Simulation summary

crystal; space group; case; functional; bulk modulus [GPa]
Ta₇Co; I4/mmm, tetragonal; -; PBEsol; 212
MgPd₅Al₂; I4/mmm, tetragonal; -; PET-OMat-S (machine-learned potential); 131
AuCuF₆; R3̄, rhombohedral; -; SevenNet-l3i5 (machine-learned potential); 24
Co₄Pt₃Ni₃; P3m1, trigonal; -; PET-OMat-S (machine-learned potential); 207
Cu₂CdSnS₃Se; Cm, monoclinic; Cm chemical order, 50% hetero-pairs; PET-OMAD-S (machine-learned potential); 63
TiZnAl; P63/mmc; -; HSE06; 117
ZrTiSi; P6̄2m, hexagonal; -; SevenNet-l3i5 (machine-learned potential); 131
SrB6; Pm-3m; -; PBEsol; 152
Hf₃PdCu₂Zn₃; P6̄2m, hexagonal; -; MACE-MPA-0 (machine-learned potential); 115
ScMnRuGe₂; I4̄m2, tetragonal; -; MACE-MPA-0 (machine-learned potential); 124
C10H6Br6N2O2; P-1; -; rVV10; 12
Ba₂Cu₂Cd₂Te₅; C2/m, monoclinic; -; HSE06; 31
InB₂NSb₂; P3m1, trigonal; -; PET-MAD-S 1.6 (machine-learned potential); 94
HfZr₂Ag; P4/mmm, tetragonal; -; PET-MAD-S 1.6 (machine-learned potential); 89
HgCd₆Se₅Te₂; R3m, rhombohedral; -; PET-MAD-S 1.6 (machine-learned potential); 44
ErNiGa₅; P4/mmm, tetragonal; -; SevenNet-0 (machine-learned potential); 76